DFT results

BCl adsorbed on Co(0001) by rev-vdW-DF2 -> net adsorbate charge (Bader partitioning of the electron density) -0.12 e, adsorbate-induced work function change, one adsorbate per 0.85 nm² 0.09 eV, highest harmonic vibrational frequency of the adsorbate 899 cm^-1
AsH3 on the bare NiAl(110) surface, molecular adsorption, coverage 1.08 nm⁻² by r2SCAN+rVV10 (remark: at best metastable, as a reacted form is lower in r2SCAN+rVV10) -> Bader net charge on the adsorbed molecule or its fragments 0.12 e, ΔWF on adsorption -0.69 eV
TiCp2Cl2 adsorbed on α-cristobalite SiO2(101) with 4.9 single silanols per nm², molecular adsorption, coverage 0.61 nm⁻² by r2SCAN+rVV10 -> Bader net charge on the adsorbed molecule or its fragments 0.07 e, E_vac(after adsorption) − E_vac(before adsorption) -1.06 eV
Cu(111) with adsorbed CHCHCH by rev-vdW-DF2 -> net adsorbate charge (Bader partitioning of the electron density) -0.79 e, adsorbate-induced work function change, one adsorbate per 0.9 nm² -0.42 eV, highest harmonic vibrational frequency of the adsorbate 2966 cm^-1
AlH(CH3)2F on Al-terminated RuAl(100) by rev-vdW-DF2 -> net adsorbate charge (Bader partitioning of the electron density) -1.15 e, adsorbate-induced work function change, one adsorbate per 1.07 nm² 0.18 eV, highest harmonic vibrational frequency of the adsorbate 3024 cm^-1
H-precovered Mo(110) (5.3 H per nm²) with adsorbed MoO2Cl2, surface cell area 1.12 nm² by rev-vdW-DF2 (remark: it may split as it lands) -> net adsorbate charge (Bader partitioning of the electron density) -2.24 e, adsorption-induced work function shift Δφ 0.03 eV, highest harmonic vibrational frequency of the adsorbate 504 cm^-1
ZrCp(NMe2)3 adsorbed on Ge(100)-(2×1), with one Cl on each dimer atom, molecular adsorption, coverage 0.78 nm⁻² by r2SCAN+rVV10 (remark: the gap nearly closes, so it's sensitive to the cell and method; at best metastable, as a reacted form is lower in r2SCAN+rVV10) -> Bader net charge on the adsorbed molecule or its fragments 0.16 e, E_vac(after adsorption) − E_vac(before adsorption) -0.54 eV
MoO2Cl2 on the bare TiN(100) surface, molecular adsorption, coverage 0.86 nm⁻² by r2SCAN+rVV10 -> Bader net charge on the adsorbed molecule or its fragments -1.59 e, ΔWF on adsorption 1.35 eV
Ir(211) with adsorbed CH3CH2C by rev-vdW-DF2 -> net adsorbate charge (Bader partitioning of the electron density) -0.25 e, adsorbate-induced work function change, one adsorbate per 1.09 nm² -0.43 eV, highest harmonic vibrational frequency of the adsorbate 3017 cm^-1
Ni(CH3N(CH3)CH2C(CH3)O) adsorbed on Ni-terminated δ-Ni2Si(100) (axes b < a < c) by rev-vdW-DF2 -> net adsorbate charge (Bader partitioning of the electron density) -0.10 e, adsorbate-induced work function change, one adsorbate per 1.05 nm² -0.92 eV, highest harmonic vibrational frequency of the adsorbate 3044 cm^-1
O-precovered Ru(0001) (7.9 O per nm²) with adsorbed RuO, surface cell area 1.02 nm² by rev-vdW-DF2 -> net adsorbate charge (Bader partitioning of the electron density) 0.08 e, adsorption-induced work function shift Δφ 0.44 eV, highest harmonic vibrational frequency of the adsorbate 927 cm^-1
Ni(111) with adsorbed CHCHCCHCH by rev-vdW-DF2 -> net adsorbate charge (Bader partitioning of the electron density) -0.98 e, adsorbate-induced work function change, one adsorbate per 0.85 nm² -0.79 eV, highest harmonic vibrational frequency of the adsorbate 2964 cm^-1